{"compound": "bare Ag(111) slab", "system": "Cl atom (in ClMoO2; bonded to Mo) of the adsorbed product of the step MoO2Cl2 → MoO2Cl* + Cl*, adsorbate coverage of 0.87 per nm²", "method": "r²SCAN+rVV10", "remark": "the product may have lower forms", "d(Cl–Mo) [angstrom]": 2.25, "height h above the top non-H atom of the adsorbate-free slab [angstrom]": 3.7}
{"compound": "bare Ge(100), with buckled dimers (p(2×2))", "system": "surface Ge atom (bonded to 3 Ge, and to O of the adsorbate; 0.6 Å below the adsorbate-free surface's top heavy atom) beside intact adsorbed SiMe3(OMe), coverage 0.78 per nm²", "method": "r²SCAN+rVV10", "min. Ge-Ge bond distance [angstrom]": 2.48, "Ge-Ge bond length (max) [angstrom]": 2.57, "interatomic distance of the Ge-O bond (substrate to adsorbate) [angstrom]": 2.10}
{"compound": "polar Pca2₁ Hf0.5Zr0.5O2 with cation-site fractions of 3.12% Sr and 3.12% W", "system": "cell and ions relaxed to zero stress, single Hf15Zr15SrWO64 SQS cell", "method": "r²SCAN", "remark": "not checked against measurements", "mean electronic dielectric constant": 4.90}
{"compound": "molybdenite (molybdenum disulfide)", "space_group": "P63/mmc", "system": "Cl_S-Se_S, 2H polytype, at the measured lattice, charge +1, atom: Cl with 3 Mo at 2.46 Å, part of the defect", "method": "HSE06 ΔSCF on r²SCAN geometries", "remark": "such values missed their lab check, which had only other elements", "ΔEB(Cl 2p) relative to Cl_S (q = +1) [eV]": 0.04}
{"compound": "nitrogen on the oxygen site near the interface of a-Al2O3 on a-InGaZnO4", "system": "5.2 Å from interface 2 in a-Al2O3, coordinated by 3 Al", "method": "HSE", "remark": "one site in one model; includes a wider rearrangement of the stack; not converged with the cell's size; this method missed its lab check", "Hubbard U of the defect level, U_eff, with q = +1 as the middle charge state [eV]": 0.04, "Hubbard U of the defect level, U_eff, with q = 0 as the middle charge state [eV]": 0.37}
{"compound": "bilayer of PtSSe (Se-Pt-S from the bottom) on H-MoTe2 in AbA CbA stacking", "system": "registry given bottom first, anions in caps, strained to a shared lattice constant a", "method": "LDA", "remark": "not checked against measurements", "energy measured from that of the AbA BaC registry [meV per unit cell]": 31.83, "interlayer distance between facing atomic planes [angstrom]": 3.153, "electrostatic potential difference (vacuum above minus vacuum below) [mV]": -868.1, "frequency of the shearing vibration between rigid layers [cm-1]": 14.2, "interlayer breathing mode of rigid layers [cm-1]": 21.2}
{"compound": "amorphous InGaZnO4 generated with a cooling rate of 3 K/ps", "system": "O atom (of a hydroxyl; neighbours Ga at 1.88 Å (which has 4 O), In at 2.18 Å (6 O); H at 0.997 Å; 1.0 Å from the defect) at interstitial H (charge +1; as a hydroxyl; nearest metals Ga at 2.3 Å, In at 2.5 Å, In at 2.8 Å, In at 3.1 Å and Zn at 3.2 Å)", "method": "LAK with a full core hole on r²SCAN geometries", "remark": "such values missed their lab check; a learned potential made the glass", "chemical shift of the O K absorption edge onset vs. the same atom with the defect absent [eV]": 1.71, "O K-edge XAS spectral centroid relative to that of the same atom in the absence of the defect [eV]": 1.25}
{"compound": "ordered Sc0.125Al0.875N", "space_group": "Cm", "system": "Pd_Sc, atomically ordered alloy, each species in equilibrium with its pure elemental phase", "method": "HSE", "remark": "a hybrid suits this metal reservoir poorly; not checked against measurements", "defect formation energy at mid-gap [eV]": 7.17, "thermodynamically stable charge state at EF = E_VBM + Eg/2 [e]": 0.00, "E_form at the VBM (q = +2) [eV]": 5.24, "E_form at the VBM (q = +1) [eV]": 5.79, "E_form at the VBM (q = 0) [eV]": 7.17, "E_form at the VBM (q = -1) [eV]": 9.90}
{"compound": "CaF2", "space_group": "Fm-3m", "system": "Pd on Ca's site", "method": "DD-RSH-CAM", "remark": "this charge state isn't settled", "distance between Pd and its nearest neighbor F in the 0 charge state [angstrom]": 1.94, "magnitude of the Pd displacement from its lattice site for defect charge 0 [angstrom]": 1.15, "distance between Pd and its nearest neighbor F in the -1 charge state [angstrom]": 2.33, "magnitude of the Pd displacement from its lattice site for defect charge -1 [angstrom]": 0.00, "distance between Pd and its nearest neighbor F in the -2 charge state [angstrom]": 2.65, "magnitude of the Pd displacement from its lattice site for defect charge -2 [angstrom]": 0.13}
{"compound": "As vacancy in the interfacial region of pseudomorphic In0.5Ga0.5P on GaAs(001)", "system": "7.7 Å into the GaAs from interface 1, at a site bonded to 4 Ga, Fermi level at the VBM of GaAs, against grey As", "method": "HSE", "remark": "one site in one model; the defect moves or rebonds away from this site; not converged with the cell's size; not checked against measurements", "ΔEf, charge state -2 [eV]": 5.56, "ΔEf, charge state -3 [eV]": 6.28}
{"compound": "amorphous Ga-Zn mixed oxide with a molar Ga-to-Zn ratio of 2:1", "system": "Zn atom (bonded to 5 O; to 3 O without the defect; 2.54 Å from the defect) at an O vacancy (charge +2; the missing O was bonded to 2 Ga and 1 Zn; nearest metals Ga at 1.9 Å, Ga at 2.2 Å, Zn at 2.5 Å, Ga at 3.4 Å and Ga at 3.5 Å)", "method": "LAK on r²SCAN geometries", "remark": "such values missed their lab check; a learned potential made the glass", "nuclear quadrupole coupling constant C_Q of ⁶⁷Zn [MHz]": 19.7}
{"compound": "gallium arsenide (GaAs)", "system": "Ga_As-H_i, charge 0, spin 1/2, about Cs symmetry, nucleus: Ga with 1 H at 1.69 Å and 3 Ga at 2.37 to 2.57 Å, part of the defect and with the most spin", "method": "DD-PBE0 on HSE06 geometries", "remark": "the isotropic part lacks core polarization", "isotropic hyperfine parameter a(⁶⁹Ga) [MHz]": -41.5, "axial hyperfine coupling constant b of ⁶⁹Ga (with A∥ = a + 2b) [MHz]": 68.1}
{"compound": "rock-salt AlN co-doped with 12.5 at.% Sr and 12.5 at.% Ti (cation basis)", "system": "cell and ions relaxed to zero stress, single Al36Sr6Ti6N48 SQS cell", "method": "LDA", "remark": "the same calculation in r2SCAN+rVV10 missed its lab check", "energy relative to the wurtzite phase [meV per formula unit]": 267.8}
{"compound": "amorphous 5:1:6 indium-gallium-zinc oxide", "system": "In atom (bonded to 6 O; to 5 O without the defect; 2.56 Å from the defect) at interstitial H (charge +1; as a hydroxyl; nearest metals In at 2.6 Å, In at 2.6 Å, Zn at 2.7 Å, Zn at 2.7 Å and In at 3.0 Å)", "method": "r²SCAN", "remark": "not checked against measurements; a learned potential made the glass; without the cell's charged background, about 0.2 eV higher per unit of positive charge; with the core hole its sign may differ", "In 1s binding energy shift in the initial-state approximation, relative to the In mean in the pristine film [eV]": -0.14, "initial-state In 1s core-level binding energy shift relative to the same atom in the defect-free structure [eV]": -0.03}
{"compound": "amorphous In-Zn mixed oxide with a molar In-to-Zn ratio of 1:3", "system": "Zn atom (bonded to 4 O; 3.43 Å from the defect) at an O vacancy holding one H (charge -1; as H on metal; the missing O was bonded to 2 In and 2 Zn; nearest metals Zn at 1.9 Å, In at 1.9 Å, Zn at 2.1 Å, In at 2.4 Å and Zn at 2.7 Å)", "method": "r²SCAN", "remark": "such values missed their lab check; a learned potential made the glass; it may ionize in a larger cell; metals trap two of the electrons, and in HSE06 such forms are almost never as stable as charge +1", "nuclear quadrupole coupling constant C_Q of ⁶⁷Zn [MHz]": -31.8, "asymmetry parameter η of the electric field gradient tensor": 0.30}
{"compound": "Ga2O3 glass", "system": "reaction Ga-O + HCl → Ga-Cl + H-O of one molecule with one Ga-O bond, one representative bond, d(Ga–O) = 2.01 Å, forming ∠Ga–O–Ga = 107° and 131°, attacked Ga bound to 6 O, leaving O to 3 Ga", "method": "r²SCAN on r²SCAN+rVV10 geometries", "remark": "the same calculation in r2SCAN+rVV10 missed its lab check on reaction energies; a learned potential made the glass; other bonds change too; the search is unsure in glasses with a metal; the molecule falls apart with no barrier", "energy of the product minus that of the free molecule plus the empty glass [eV]": 1.06}